{"compound": "MgCdTe2", "space_group": "I-42d", "method": "PBEsol", "cell volume per atom [Å3/atom]": 33.7}
{"compound": "La3ScO6", "space_group": "Cm", "method": "MACE-MPA-0 (machine-learned potential)", "bulk modulus [GPa]": 108}